First-principles data

## ZnTlCl3 in Pnma
HSE06 hybrid DFT results
calculated E_g^dir: 4.11 eV

## GaP with 3×10¹⁶ cm⁻³ Cd at +0.6% strain
VASP (PBEsol) results
remark: the next with an even envelope
energy splitting to the next level: 31.9 meV

## Heusler AlZrPd2
r2SCAN meta-GGA results
volume per atom: 17 Å3/atom

## Sn3Ti4C2 in P-6m2, (0001) slab
PET-MAD results
E_TS for H2 dissociation (relaxed and evaluated with an ML potential): 1.00 eV
adsorption energy of intact H2 from a machine-learned potential, with geometries optimized by the same potential: -0.14 eV
MLIP energy of adjacent coadsorbed H2 fragments (MLIP-relaxed structures): 0.28 eV

## InLuSrO4 in Pnma, H(i) center
r2SCAN+rVV10, against HSE06's band edges results
interstitial hydrogen donor depth E_C − E_D: 0.98 eV
acceptor ionization energy ΔE_A from the valence band edge: 3.59 eV
deepest defect level measured from the nearest band edge: 0.98 eV

## AuBa3H5 in Cmcm
r2SCAN meta-GGA results
magnetic moment: 0.0 μ_B/atom

## CuThNS in P4/nmm
r2SCAN+rVV10 results
magnetic moment: 0.0 μ_B/atom

## aluminum–calcium alloy (Ca content: 0.24%, grain size: 60 nm, boundary type: Σ5(310))
PBE saddle and defect formation energies results
solvent diffusion activation energy in the segregant-covered boundary: 0.984 eV